formula; space group; system; theory; remark; result
orthorhombic Hf₂CuAl; Amm2, #38; -; BLYP; -; "near-Fermi-level density of states (DOS, window half-width ≈ 0.2 eV) 1.046 states/eV per atom; average band velocity magnitude at EF 2.653 10⁵ m/s"
hexagonal Hf₂S; P6₃/mmc, #194; uniaxially strained by +2.4% along [112̄0]; HSE06 hybrid DFT; -; "near-Fermi-level density of states (DOS, window half-width ≈ 0.2 eV) 0.304 states/eV per atom; energy difference ΔE with respect to the unstrained lattice 6.291 meV atom⁻¹; uniaxial normal stress (compression negative) 3.983 GPa"
trigonal BaSi₂; P3̄m1, #164; strained +3.6% in shear between [0001] and [11̄00]; r2SCAN+SOC; -; "near-Fermi-level density of states (DOS, window half-width ≈ 0.2 eV) 0.281 states/eV per atom; average band velocity magnitude at EF 5.685 10⁵ m/s; energy difference ΔE with respect to the unstrained lattice 5.216 meV atom⁻¹; σ_shear 1.788 GPa"
rhombohedral NbSi₃C₄; R3m, #160; -; rev-vdW-DF2; -; near-Fermi-level density of states (DOS, window half-width ≈ 0.2 eV) 0.390 states/eV per atom
Sc4PSe3; Pm-3m; +1% biaxial strain in the (111) plane; TM; doubtful; near-Fermi-level density of states (DOS, window half-width ≈ 0.2 eV) 0.477 states/eV per atom
HgZn8; I4/mmm; -; GGA-PBEsol; -; near-Fermi-level density of states (DOS, window half-width ≈ 0.2 eV) 0.318 states/eV per atom
Sc2CoAg; P4/mmm; at 1.5 GPa; GGA-PBEsol; -; "near-Fermi-level density of states (DOS, window half-width ≈ 0.2 eV) 0.721 states/eV per atom; average band velocity magnitude at EF 3.918 10⁵ m/s; degree of spin polarisation around EF 1.07 %; maximum local spin moment 0.498 Bohr magnetons"
rhombohedral MgZr₂C; R3m, #160; -; rSCAN; -; "near-Fermi-level density of states (DOS, window half-width ≈ 0.2 eV) 0.660 states/eV per atom; average band velocity magnitude at EF 3.114 10⁵ m/s"
MgLaPd2Si; I-4m2; -; GGA-PBEsol; -; "near-Fermi-level density of states (DOS, window half-width ≈ 0.2 eV) 0.629 states/eV per atom; Voigt–Reuss–Hill shear modulus 10.52 GPa; Young's modulus (Voigt–Reuss–Hill average) 30.51 GPa; C11 124.6 GPa; C12 90.06 GPa; C13 92.00 GPa"
tetragonal Zr₅Pt₃; P4̄m2, #115; -; HSE06 hybrid DFT; -; "near-Fermi-level density of states (DOS, window half-width ≈ 0.2 eV) 0.562 states/eV per atom; Voigt–Reuss–Hill shear modulus 61.35 GPa; Young's modulus (Voigt–Reuss–Hill average) 163.1 GPa; C11 239.3 GPa; C12 119.1 GPa; C13 99.82 GPa"
orthorhombic Hf₃AlN₂; Immm, #71; -; r2SCAN meta-GGA; -; near-Fermi-level density of states (DOS, window half-width ≈ 0.2 eV) 0.282 states/eV per atom
tetragonal W₂Rh₂CuAl₃; P4mm, #99; at the lattice parameters of W₂Ag₂CuAl₃; r2SCAN meta-GGA; -; near-Fermi-level density of states (DOS, window half-width ≈ 0.2 eV) 0.493 states/eV per atom